We ran rev-vdW-DF2 on Cl-precovered Ir(111) (7.8 Cl per nm²) with adsorbed HCHO (1.03 nm² cell) (remark: the layer rearranges into a higher form than its reference, and a lower one may exist; an adsorbed state may be short-lived; the search may have missed a lower arrangement of the layer) and found that its shortest O–Ir bond length between adsorbate and surface is 2.08 Å, its longest carbon-hydrogen bond length in the adsorbate is 1.10 Å and its C–O bond length in the adsorbate is 1.25 Å.